Q: What does r2SCAN+SOC give for Pb3 Se2 Te2 Zn1 (Pmm2, orthorhombic) (same cell size and shape as Hg₃ZnSe₂Te₂)?
A: The calculated band-gap energy is 0.00 eV.

Task: estimate the GW (G₀W₀@PBEsol) result for C₂H₈ClNOSi (P1̄, triclinic).
Answer: calculated Eg^dir 7.945 eV

Task: estimate the PBEsol+DMFT result for Mn3 Ni1 (P4̄m2, tetragonal) (same cell size and shape as Mn₃Rh).
Answer: long-time d-shell moment in the paramagnet (maximum over sites) 2.483 Bohr magnetons and maximum equal-time d-shell moment 3.008 Bohr magnetons

Task: estimate the PBEsol result for Al2 As2 In1 Sb1 (Cm, monoclinic) (same cell size and shape as InAl₂P₂Sb).
Answer: hole eff. mass (directional harmonic avg.) 0.181 m_e, Voigt–Reuss–Hill shear modulus 30.94 GPa, Young's modulus E in the Hill approximation 82.47 GPa, νH 0.333 and longitudinal sound velocity vl (polycrystalline) 4.987 km s⁻¹

Q: What does PBEsol give for Ag1 Bi4 Cu1 In2 (P3m1, trigonal)?
A: The N(E) within ~0.2 eV of EF is 0.512 states/eV per atom.

Task: estimate the r2SCAN result for Al5 Ga1 Ge4 Rh2 Y6 (Amm2, orthorhombic).
Answer: heat of formation -0.96 eV/atom

Task: estimate the PBEsol result for Cr1 Mo3 (Fm3̄m, cubic) (under 5 GPa).
Answer: N(E) within ~0.2 eV of EF 0.603 states/eV per atom, Voigt–Reuss–Hill shear modulus 131.3 GPa, Young's modulus E in the Hill approximation 343.3 GPa, elastic constant C11 526.6 GPa, elastic constant C12 181.1 GPa and elastic constant C44 109.2 GPa

Task: estimate the AM05 result for Co1 O1 (P6₃mc, hexagonal) (remark: not the ground state).
Answer: magnetization M 0.51 Bohr magnetons per atom

Task: estimate the SevenNet-l3i5 (machine-learned potential) result for Ga7 P5 Sb2 (R3m, rhombohedral).
Answer: heat of formation -0.29 eV/atom

Q: What does RPA@r2SCAN give for Pd1 Sc2 Ti1 (P4/mmm, tetragonal)?
A: The heat of formation is -0.37 eV/atom.

Q: What does r2SCAN give for Ag1 As1 N1 P1 (C2, monoclinic)?
A: The volume per atom is 16.7 Å3/atom.

Task: estimate the HSE06 result for RbPbBi (P63mc) (+2% biaxial strain in the (11-20) plane).
Answer: volume per atom 44.2 Å3/atom

Task: estimate the MACE-MPA-0 (machine-learned potential) result for Ag4 Hf1 Sc3 (P4/mmm, tetragonal).
Answer: lowest zone-center optical phonon frequency (negative if imaginary) 53.46 cm⁻¹

Q: What does HSE06 give for Ag1 Ca4 N2 Sn1 (Amm2, orthorhombic)?
A: The N(E) within ~0.2 eV of EF is 0.173 states/eV per atom.

Task: estimate the PBEsol result for Ag1 Cu2 Ru1 (P2/m, monoclinic) (same cell size and shape as NiAgCu₂).
Answer: mean distance to the closest neighbouring atom 2.591 angstrom and average Ru-site bond length (12 nearest neighbors) 2.605 angstrom

Q: What does PBEsol give for Hf3TaCu4 (P4/mmm) (remark: doubtful)?
A: The lattice constant c is 12.53 angstrom.

Q: What does PBEsol give for C1 Hf4 N3 (C2/c, monoclinic)?
A: The N(E) within ~0.4 eV of EF is 0.263 states/eV per atom.

Q: What does HSE06 give for Cl6 Cs1 Sb1 (R3̄m, rhombohedral)?
A: The heat of formation is -1.15 eV/atom.

Task: estimate the r2SCAN result for Ag3 P1 (Pm3̄m, cubic).
Answer: heat of formation 0.22 eV/atom

Task: estimate the r2SCAN result for Fe1 O6 Tl1 Zn3 (R3m, rhombohedral) (remark: doubtful).
Answer: volume per atom 12.3 Å3/atom

Q: What does PBEsol give for Cd2 Hg2 Te5 Zn1 (I4̄m2, tetragonal) (remark: without LO-TO splitting)?
A: The highest phonon wavenumber at q = 0 (without LO–TO splitting) is 169 cm⁻¹.

Q: What does HSE03 give for Ac1 Mn1 O6 Te1 (P312, trigonal) (remark: doubtful: the run may have ended in a false, metastable or unconverged electronic or spin state)?
A: The maximum local spin moment is 3.894 Bohr magnetons.

Q: What does mBEEF give for TiPd2O6 (P-31m)?
A: The volume per atom is 10.4 Å3/atom.

Q: What does r2SCAN give for Ta1 Ti2 (Fd3̄m, cubic)?
A: The magnetization M is 0.69 Bohr magnetons per atom.

Task: estimate the PET-OMat-S (machine-learned potential) result for Ir2 Ni1 (P3̄m1, trigonal).
Answer: volume per atom 13.5 Å3/atom

Task: estimate the PET-OMat-S (machine-learned potential) result for Fe1 Rh4 Si2 (R3̄m, rhombohedral).
Answer: bulk modulus K 196 GPa

Experimentally, CoAl (Pm-3m) has a Young's modulus of 294 GPa (B2).
Task: estimate the PBEsol result for B2 CoAl.
Answer: average Fermi velocity 3.032 10⁵ m/s, Voigt–Reuss–Hill shear modulus 120.0 GPa, Young's modulus E in the Hill approximation 298.9 GPa, elastic constant C11 305.1 GPa, elastic constant C12 141.4 GPa and elastic constant C44 155.1 GPa

Q: What does WC give for a freestanding sheet of Mo1 Re1 Se4 (uniaxial Δa/a0 = +0.5%, with a the shortest lattice vector)?
A: The calculated band-gap energy is 0.00 eV.

Task: estimate the HSE06 result for Mg1 O10 P2 V2 (C2/m, monoclinic) (ε_[010] = +1%, uniaxial).
Answer: volume per atom 11.7 Å3/atom

Task: estimate the PBEsol result for As1 Ga1 O4 (C2/m, monoclinic) (remark: doubtful).
Answer: hole eff. mass (directional harmonic avg.) 5.244 m_e

Q: What does LDA give for Cd5SnSe4Te2 (Pmm2)?
A: The N(E) within ~0.4 eV of EF is 0.323 states/eV per atom.

Task: estimate the PBEsol+DMFT result for Zr3NiO (Cmcm).
Answer: long-time d-shell moment in the paramagnet (maximum over sites) 0.040 Bohr magnetons, maximum equal-time d-shell moment 1.059 Bohr magnetons and mass enhancement factor 1.057